Calculated properties

the reaction Al(CH3CH(CH2)CH3)Br2* → Al(CH3CH(CH2)CH3)Br* + Br* on Al-terminated γ-TiAl(110) was studied in r²SCAN+rVV10//rev-vdW-DF2 (remark: this method puts whole depositions too far uphill; the slab's lower magnetic state isn't used), where its energy of reaction with all species adsorbed separately equals 0.14 eV.